{"formula": "ordered Hg0.125Zn0.875S", "sg": "P3m1", "xc": "HSE06", "calculated band-gap energy [eV]": 2.82}
{"formula": "La-Pd-Au compound La2Pd12Au5", "sg": "R-3m", "xc": "r2SCAN", "elongation of the Wulff shape": 1.07, "flatness of the equilibrium crystal habit": 1, "percentage area of the main crystallographic form in the equilibrium habit [%]": 27, "average surface energy of the equilibrium crystal shape [J m⁻²]": 1.28, "energy of formation for a particle 5 nanometres in size [eV per atom]": -0.220, "sphericity of the Wulff shape": 0.97}
{"formula": "actinium silicide AcSi2", "sg": "P6/mmm", "xc": "r2SCAN+rVV10", "V/N [Å3/atom]": 23.5}
{"formula": "Al2GeO5", "sg": "Pnma", "xc": "r2SCAN", "formation energy [eV per atom]": -2.73}
{"formula": "SiC", "sg": "Pm-3n", "experimental value": "SiC (phase not stated): shear modulus = 170 GPa (polycrystal, 298 K), Young's modulus = 480 GPa (fibre)", "xc": "r2SCAN+rVV10", "shear modulus G [GPa]": 115, "Young's modulus [GPa]": 285}
{"formula": "osmium gallium silicide Os2Ga5Si", "sg": "Fmmm", "case": "(001)-oriented surface", "xc": "r2SCAN", "electron work function [eV]": 3.90}
{"formula": "actinium iridium selenide AcIrSe3", "sg": "Pnma", "xc": "r2SCAN", "V/N [Å3/atom]": 23.6}
{"formula": "(C3AsN3BrF7)(C3AsN3F8)3", "sg": "P1", "xc": "HSE06+D3", "calculated smallest direct band-gap energy E_g,dir [eV]": 5.30, "calculated energy gap including spin-orbit interaction [eV]": 5.21, "mass density [g/cm3]": 2.51, "E_hull (compound itself excluded from the hull) [meV atom⁻¹]": 148}
{"formula": "nickel iron oxide Ni8FeO9", "sg": "I4/mmm", "xc": "r2SCAN+U", "V/N [Å3/atom]": 9.3}
{"formula": "sodium lanthanum silver oxide NaLa4AgO8", "sg": "Pmna", "xc": "HSE06", "calculated smallest direct band-gap energy E_g,dir [eV]": 2.84, "calculated energy gap including spin-orbit interaction [eV]": 2.68}
{"formula": "Hf3TaWSi3N(2-1-12) surface", "sg": "P-31m", "xc": "PBEsol", "electron work function [eV]": 4.03}
{"formula": "Nb-Pt-In-Ga compound Nb4Pt4In3Ga", "sg": "Pmm2", "case": "(011)-oriented surface", "xc": "r2SCAN+rVV10", "surface energy per unit area [J m⁻²]": 1.68}